Calculated properties

Formula; Case; Method; Remark; ΔE_seg for the lowest-energy segregation site, bulk CoSi2 substitutional reference (negative = attractive) [eV]
Si-for-Co substitution at the fluorite CoSi2 Σ3 (112)[1-10] STGB; a single antisite in a boundary cell of area 1.04 nm²; r²SCAN; not checked against measurements; -0.46